Calculations on SrMgAu2Zn2 (P-3m1) with OFR2 yield a heat of formation of -0.5 eV/atom.
Calculations on Sr2ZnCd3Sn2Si2 (C2) with r2SCAN+SOC (remark: doubtful: it includes the strain energy of another functional's geometry) yield a heat of formation of -0.3 eV/atom.